GGA-PBEsol run on Ag2 F5 Li3 (I4/mmm), at 6 GPa finished: unit-cell edge length a = 2.861 Å, lattice parameter c = 23.60 Å, ρ = 5.699 g/cm3, nearest-neighbor distance averaged over all atoms = 1.996 Å, minimum distance from Ag to its nearest neighbors = 2.305 Å, first-shell Ag bond distance (max.) = 2.305 Å